Calculated properties

r2SCAN+rVV10 run on α-AlF3(01-12) at its sixfold site, reaction Al* + 3 F* + DME(g) → Al vacancy + AlF3(DME)(g) (DME = 1,2-dimethoxyethane) at a top Al atom (originally bonded to 6 F), 1.92 nm² cell (remark: not checked against measurements) finished: net reaction energy per atom removed = 3.99 eV
LAK on r2SCAN geometries run on BAs (F-43m) at a substitutional Ge doping level of 5.7×10²⁰ cm⁻³ (As-site dopant fraction x = 1.56%), neutral dopants on a regular lattice, r2SCAN cell of the dopant-free crystal, SOC off (remark: the same calculation in HSE06 missed its lab check) finished: hole optical effective mass = 0.348 m_0, bare plasma frequency ωp = 1.50 eV
optB88-vdW//rev-vdW-DF2 run on HCOO adsorbed on the Mo(321) surface precovered with 3.0 × 10^14 (CH3)3CN/cm², simulation cell of 1.67 nm² in the surface plane (remark: the same calculation in rev-vdW-DF2 missed its lab check on clean surfaces; the layer rearranges into a higher form than its reference, and a lower one may exist; the layer has a lower arrangement that the search missed; the search may have missed a lower arrangement of the layer) finished: formation energy referenced to gas-phase H2O, CH4 and H2 = -0.52 eV
optB86b-vdW on r2SCAN geometries run on Ni2Al3 [P-3m1, no. 164], vacancy-mediated migration of Bi, starting from Bi_Ni + V_Ni, lowest-energy pair with Bi moved to the Al site (remark: not checked against measurements; an upper bound; activation energies built on it missed their lab check) finished: barrier to migration parallel to the (001) plane = 3.01 eV, upper bound on the migration barrier for three-dimensional diffusion = 3.48 eV, energy of the highest solute–vacancy exchange transition state above the lowest-energy solute–vacancy pair = 2.81 eV
DD-r2SCAN run on wurtzite GaN [P63mc], interstitial Fe, net spin 4 μB at charge +2 and 3 μB at charge +1 (remark: such values missed their lab check) finished: emission linewidth at 0 K for electron capture by the +2 charge state = 0.43 eV, luminescence band width at 0 K for capture of a hole by the defect with charge +1 = 0.39 eV
ωB97M-V/SMD//B3LYP-D4 with 12 explicit outer waters and a learned potential's vibrations run on aqueous conversion of [CuI2(H2O)2]⁻ (tetrahedral, singlet) to [CuI2]⁻ (linear, singlet), reaction balanced with liquid water (remark: not checked against measurements; unsure by about 10 kJ/mol) finished: standard Gibbs free energy change at 25 °C = 8.0 kJ/mol
r2SCAN meta-GGA run on diamond cubic Si [Fd-3m], interstitial Si, net spin 0 μB at charge +2 and 1 μB at charge +1 (remark: one charge is never the lowest (negative U); from an extrapolated curve; such values missed their lab check) finished: Franck–Condon relaxation energy in charge state +1 after a vertical transition from charge state +2 = 0.23 eV, Huang-Rhys parameter for charge state +1, from the relaxed geometry of charge state +2 = 13
transition-state theory on RPBE//r2SCAN+rVV10 run on (100) surface of LiF, ligand transfer F* + BCl3 → Cl* + BFCl2, which hands Cl to a top Li atom (originally bonded to 5 F), lateral cell area of 1.18 nm² (remark: r2SCAN+rVV10 missed its lab check on barriers; a lower path may exist; the saddle may be that of another motion; this method's largest rise lies between other states) finished: base-10 logarithm of the forward rate per unoccupied site in s⁻¹, from the gas at 1 Torr, 150 °C = -3.7, base-10 logarithm of the forward rate per unoccupied site in s⁻¹, from the gas at 1 Torr, 250 °C = -2.8, base-10 logarithm of the forward rate per unoccupied site in s⁻¹, from the gas at 1 Torr, 350 °C = -2.1
DFT (PBEsol) run on ScAl [Pm-3m, no. 221], anti-site disordering, Bragg–Williams order parameter 0.75, with 1 for perfect order and 0 for complete disorder, initialized ferromagnetically (remark: relaxed without spin) finished: typical Al–Al NN distance = 2.83 Å, typical nearest-neighbor distance from Al to Sc = 2.86 Å, typical Sc–Sc NN distance = 3.06 Å
harmonic transition-state theory on optB88-vdW//rev-vdW-DF2 run on reaction AlH3(N(CH3)3)* → AlH2(N(CH3)3)* + H* on Al-terminated γ-TiAl(110) precovered with 8.8 Cl per nm², simulation cell of 1.37 nm² in the surface plane (remark: the same calculation in rev-vdW-DF2 missed its lab check on clean surfaces' barriers; the surface itself rearranges; the layer rearranges into a lower form than its reference; an adsorbed state may be short-lived; it may split as it lands; the layer has a lower arrangement that the search missed; counts from the reactant's rearranged layer; the search may have missed a lower arrangement of the layer; may include a further rebuilding of the surface; the layer is metastable; no saddle, as the path falls straight to the products; may be too fast, as any rise to the separated fragments isn't counted) finished: log10 of the forward rate coefficient in s⁻¹ at 200 °C = 8.1, log10 of the forward rate coefficient in s⁻¹ at 300 °C = 8.8, log10 of the forward rate coefficient in s⁻¹ at 400 °C = 9.3
r2SCAN+rVV10 run on a shorted capacitor of tetragonal (P4mm) PbZr0.5Ti0.5O3 (001) between Rh-ended RhAl(001) electrodes, 17 cation planes thick, ending in PbO, ordered alloy, CsCl-type RhAl strained to fit the film, abrupt single-domain model (remark: not checked against measurements) finished: lower principal value of the electrode's lattice-mismatch strain when fitted to the film (positive if stretched) = -5.2 %, maximum in-plane principal strain applied to the electrode to match the film (positive for tension) = -5.2 %
ωB97X-D3(BJ) run on gaseous Fe(CO)4(N2)⁺, doublet, cation of: tetracarbonyl(dinitrogen)iron finished: Hirshfeld charge q(Fe) = 0.10 e, Hirshfeld charge per carbonyl ligand = 0.18 e, Hirshfeld group charge of the N≡N ligand = 0.17 e, integrated spin density on the Fe atom (Hirshfeld partitioning) = 0.99, Hirshfeld spin population on each CO ligand = 0.00, Hirshfeld spin population on the dinitrogen ligand = 0.02